Calculated properties

formula  space group  theory  lattice constant a [Å]  lattice constant c [Å]  lab value
epsilon-TaN  P-62m, no. 189  GGA-PBEsol  5.185  2.897  a = 5.191, c = 2.906 Å (ε, hexagonal)